Task: estimate the r2SCAN meta-GGA result for PbNb5Ti2Zr2 (space group P4/mmm).
Answer: shear modulus 27.6 GPa and Young's modulus 77.4 GPa

Q: What does r2SCAN meta-GGA give for Be13Pt3LuLi (space group Imm2)?
A: The shear modulus is 133 GPa and the Young's modulus is 307 GPa.

Task: estimate the r2SCAN meta-GGA result for ordered Hg0.5Cd0.5AsP (space group P4_1).
Answer: shear modulus 26 GPa and Young's modulus 67 GPa

In experiments on SiO2 (amorphous), the Young's modulus is 73 GPa (bulk). In experiments on SiO2 (amorphous, glass), the shear modulus is 31 GPa.
Q: What does r2SCAN meta-GGA give for silica (SiO2) (space group I-42d)?
A: The shear modulus is 32 GPa and the Young's modulus is 68 GPa.

Q: What does r2SCAN meta-GGA give for Cu2Si (space group Fm-3m)?
A: The shear modulus is 38 GPa and the Young's modulus is 103 GPa.

Q: What does r2SCAN meta-GGA give for OsMnV2 (space group Fm-3m)?
A: The shear modulus is 107 GPa and the Young's modulus is 266 GPa.

Q: What does r2SCAN+rVV10 give for ZnHg2Cs2Te4 (space group Ibam)?
A: The shear modulus is 10 GPa and the Young's modulus is 26 GPa.

Task: estimate the r2SCAN meta-GGA result for GaRb6P2 (space group Ibam).
Answer: shear modulus 3 GPa and Young's modulus 9 GPa

Task: estimate the r2SCAN+rVV10 result for Cu3GeS4 (space group I-42m).
Answer: shear modulus 34 GPa and Young's modulus 90 GPa

Task: estimate the r2SCAN+rVV10 result for InGeSiP (space group Cc).
Answer: shear modulus 46 GPa and Young's modulus 114 GPa

Q: What does r2SCAN meta-GGA give for Mg5Sr (space group P6/mmm)?
A: The shear modulus is 22 GPa and the Young's modulus is 54 GPa.

Task: estimate the r2SCAN meta-GGA result for Sc2SbTe (space group P6_3/mmc).
Answer: shear modulus 41 GPa and Young's modulus 104 GPa